Simulation summary

Fe3Ni5 (space group Cmmm)
functional: DFT-PBEsol
total magnetic moment per atom: 1.38 μ_B/atom

TiMn2Sb (space group Fm-3m), (110) surface, 4.2 Å film
functional: PBEsol+SOC
remark: doubtful
total magnetic moment per atom: 0.78 μ_B/atom

TiPrNaO₄ (space group P4/nmm)
functional: DFT-PBEsol
total magnetic moment per atom: 0.28 μ_B/atom

CdI2-type CoBr₂, nanosheet, 2 layers
functional: LDA+U
total magnetic moment per atom: 1.00 μ_B/atom